DFT results

| Crystal | Symmetry | Method | Result |
|---|---|---|---|
| CoSc<sub>2</sub>O<sub>4</sub> | Pnma, #62 | r2SCAN+U | density ρ 4.48 g/cm3; energy relative to competing phases 152 meV per atom |
| NbNi<sub>4</sub>In | P4/nmm, #129 | r2SCAN | theoretical band gap E<sub>g</sub> 0.00 eV |